Calculations on GaAgZr (P63/mmc) with DFT (PBEsol) yield a density of states within about 0.4 eV of the Fermi energy of 0.669 states/eV per atom and a highest Gamma-point phonon wavenumber of the calculated cell of 227.8 1/cm. With r2SCAN meta-GGA, we obtain for Cs2PoI6 (I4/m) (+4.5% biaxial strain in the (001) plane, other dimensions held) an average high-frequency dielectric constant of 3.965, a directionally averaged long-wavelength refractive index of 1.991 and a birefringence (n_e − n_o) of 0.007.